DFT results

Within r2SCAN, SrPbTi2SnO8 in Cm (fixed SrCaTi2SnO8 cell) is found to have a calculated Eg (direct) of 2.289 eV. ZrWGe in P-62m (fixed TiWGe cell) was studied in revTPSS, where its calculated bandgap equals 0.0 eV. Within rVV10, ReNCl4 (rhenium nitride tetrachloride) in I4 (under an applied pressure of 2 GPa) is found to have a softest optical mode frequency at q = 0 (negative if unstable) of 120.9 cm^-1. Rb2LiBi in Cmcm was studied in PBEsol, where its bulk modulus K equals 13 GPa.